Computed values

Formula  Space group  Case  Method  Remark  Result  observed
Y2Mo2O7  No. 88  transition: Curie  HSE06 fit to orders  -  mean-field Curie temperature by the fit to orders in HSE06 120 K; Curie-Weiss temperature by the fit to orders in HSE06 120 K; magnon bandwidth by the fit to orders in HSE06 51 meV; spin-wave stiffness by the fit to orders in HSE06 41 meV Å²  Y2Mo2O7 (pyrochlore, Fd-3m): Curie-Weiss temperature -200 K (magnetic susceptibility)
Cs3CoFe3O8  No. 1  transition: Curie  HSE06 fit to orders  from a doubtful fit  mean-field Curie temperature by the fit to orders in HSE06 1953 K; Curie-Weiss temperature by the fit to orders in HSE06 -2576 K; magnon bandwidth by the fit to orders in HSE06 302 meV  -
sodium cuprate(III) (NaCuO2)  No. 227  transition: Curie  HSE06 fit to orders  -  mean-field Curie temperature by the fit to orders in HSE06 519 K; Curie-Weiss temperature by the fit to orders in HSE06 519 K; magnon bandwidth by the fit to orders in HSE06 196 meV; spin-wave stiffness by the fit to orders in HSE06 156 meV Å²  -